Crystal; Symmetry; System; Theory; Remark; Result; measured
CrSBr (chromium thiobromide); Pmmn; at p = 6 GPa; rev-vdW-DF2; -; lowest optical-branch frequency at the BZ center (negative for an imaginary mode) 81.84 1/cm; -
MgSnO3; R3c; -2% uniaxial strain along [0001]; rigid-ion Morse (force field); -; lowest optical-branch frequency at the BZ center (negative for an imaginary mode) 188.7 1/cm; -
HfTa2C3; I4/mmm; -; GGA-PBEsol; -; lowest optical-branch frequency at the BZ center (negative for an imaginary mode) 139.4 1/cm; -
calcite-type zinc(II) carbonate; -; -; r2SCAN+D3(BJ)-ATM; -; "lowest optical-branch frequency at the BZ center (negative for an imaginary mode) 154.9 1/cm; average ε∞ 3.240; directionally averaged long-wavelength refractive index 1.800; signed birefringence (nε − nω) -0.226"; refractive index 1.7, size of the birefringence 0.228 (smithsonite, at 589 nm)
VS2 (vanadium(IV) sulfide); -; two-dimensional structure; r²SCAN; -; lowest optical-branch frequency at the BZ center (negative for an imaginary mode) 213.6 1/cm; -
BiO3Ru; R3c; -; GGA-PBEsol; -; lowest optical-branch frequency at the BZ center (negative for an imaginary mode) 85.18 1/cm; -
Li2Se2Ta; P-4m2; -; GGA-PBEsol; -; lowest optical-branch frequency at the BZ center (negative for an imaginary mode) 67.62 1/cm; -
BiCoZr; F-43m; +0.75% [110] uniaxial strain; LDA; -; lowest optical-branch frequency at the BZ center (negative for an imaginary mode) 185.5 1/cm; -
MnI2; P-3m1; at 6 GPa; rev-vdW-DF2; not the ground state; lowest optical-branch frequency at the BZ center (negative for an imaginary mode) 83.65 1/cm; -
GaZn; P4/mmm; constrained to the AgZn lattice; PET-MAD-S 1.6 (machine-learned potential); -; lowest optical-branch frequency at the BZ center (negative for an imaginary mode) 140.7 1/cm; -
fluorite-type Al2Cu; -; at p = 5 GPa; PBE+D3; -; lowest optical-branch frequency at the BZ center (negative for an imaginary mode) 290.1 1/cm; -
BIn6N8Sc; P-42m; -; GFN1-xTB (tight binding); -; lowest optical-branch frequency at the BZ center (negative for an imaginary mode) 69.81 1/cm; -
GeLi3; Fm-3m; -; PET-OMAD-S (machine-learned potential); -; lowest optical-branch frequency at the BZ center (negative for an imaginary mode) 221.5 1/cm; -
HfZrS4; P-3m1; +4.5% biaxial strain in the (0001) plane; SevenNet-l3i5+D3(BJ) (machine-learned potential); -; lowest optical-branch frequency at the BZ center (negative for an imaginary mode) 29.62 1/cm; -
AgBrClLi; P4/mmm; (100) in-plane biaxial strain of +2.4%; GGA-PBE; doubtful; lowest optical-branch frequency at the BZ center (negative for an imaginary mode) -158.0 1/cm; -
ordered In0.75Ga0.25; Cmmm; at p = 4 GPa; r²SCAN; -; lowest optical-branch frequency at the BZ center (negative for an imaginary mode) 25.61 1/cm; -